Computed values

## Pb2ZnSnTe4 [P4/mmm]
vdW-DF-cx results
V/N: 31.5 Å3/atom

## Al4CO4 (aluminium tetraoxycarbide) [Cmc21], substitutional S on the O site (S_O) (site 2 of 3), 3.12% S-doped
hybrid DFT (HSE06) results
cell length a: 5.771 Å
b lattice parameter: 8.569 Å
c: 9.115 Å
doped-site bond distance d_avg, averaged over the 3 nearest neighbours: 2.209 Å
ΔV_atom/V_atom: 1.049 %

## Ba6ZnIn3Ge4 [C2]
PET-MAD-S 1.6 (machine-learned potential) results
shear sound speed (polycrystalline): 1.942 km/s
Debye temperature from elastic constants: 199.2 K

## MgWO4 [C2/c], sheet, 2 layers
vdW-DF-cx results
hole conductivity effective mass (directional harmonic mean): 1.010 mₑ